ZrAg2CuLiSe4 (space group P-42m)
functional: SCAN0
remark: doubtful: it includes the strain energy of another functional's geometry
energy relative to the composition-weighted average of LiAg3ZrSe4 and LiCu3ZrSe4 in their P-43m forms: -11.01 meV atom⁻¹